{"formula": "triclinic CuFeBr2I2", "sg": "P1, triclinic", "xc": "DFT-r2SCAN", "formation enthalpy [eV per atom]": -0.62}
{"formula": "tetragonal Ti5Fe4Ni", "sg": "P4/mmm, tetragonal", "xc": "HSEsol", "DOS within ~0.2 eV of E_F [states/eV per atom]": 0.407}
{"formula": "rhombohedral InGaMgO4", "sg": "R3m, rhombohedral", "case": "-0.8% equibiaxial strain in (0001)", "xc": "DFT-PBEsol", "remark": "doubtful", "hole effective mass (harmonic mean over directions) [m_0]": 2.736}
{"formula": "rhombohedral CdPbCl6", "sg": "R-3, rhombohedral", "xc": "DFT-r2SCAN", "remark": "doubtful: two programs disagree under PBEsol", "hole effective mass (harmonic mean over directions) [m_0]": 2.490}
{"formula": "orthorhombic CsAu2As", "sg": "Cmcm, orthorhombic", "xc": "DFT-PBEsol", "formation enthalpy [eV per atom]": -0.28}
{"formula": "PdNiInSn", "sg": "P4mm", "case": "-3.6% uniaxial strain along [001]", "xc": "DFT-HSE06", "computed E_g [eV]": 0.00}
{"formula": "Pb2SSe", "sg": "P4/mmm", "xc": "DFT (LDA)", "remark": "doubtful: it includes the strain energy of another functional's geometry", "ΔE relative to Pmn21 [meV per atom]": -0.050}
{"formula": "HfZr2TaSe8", "sg": "P2/m", "xc": "r2SCAN+rVV10", "computed E_g [eV]": 0.00}
{"formula": "monoclinic Rh6PdCu", "sg": "C2/m, monoclinic", "xc": "DFT-r2SCAN", "DOS within ~0.4 eV of E_F [states/eV per atom]": 1.290}
{"formula": "cubic HfFe2Al", "sg": "Fm-3m, cubic", "case": "uniaxial [110] strain of +2%", "xc": "SevenNet-0 (machine-learned potential)", "cell volume per atom [Å³/atom]": 13.7}
{"formula": "trigonal HfNbCGe", "sg": "P-3m1, trigonal", "xc": "DFT-r2SCAN", "DOS within ~0.2 eV of E_F [states/eV per atom]": 0.364}
{"formula": "cubic TaCoCu4", "sg": "F-43m, cubic", "xc": "DFT-r2SCAN", "compression modulus [GPa]": 206}
{"formula": "monoclinic CaMg3Hf4Co6", "sg": "Pm, monoclinic", "xc": "PET-OMat-S (machine-learned potential)", "remark": "without LO-TO splitting", "highest phonon wavenumber at q = 0 (without LO–TO splitting) [cm-1]": 325}
{"formula": "In2B2Al3P7", "sg": "R3m", "case": "on the lattice of In2B2Al3As7", "xc": "DFT (LDA)", "remark": "doubtful: the gap is so narrow that the bands may be crossed or inverted", "computed E_g [eV]": 0.09}
{"formula": "CS2", "sg": "P42/mnm", "xc": "optPBE-vdW", "remark": "doubtful", "electron effective mass m* [m_0]": 1.64}
{"formula": "rhombohedral lanthanum yttrium oxide", "sg": "R-3, rhombohedral", "case": "R-3 configuration, 56% heteroatomic pairs", "xc": "DFT-PBEsol", "cell volume per atom [Å³/atom]": 15.5}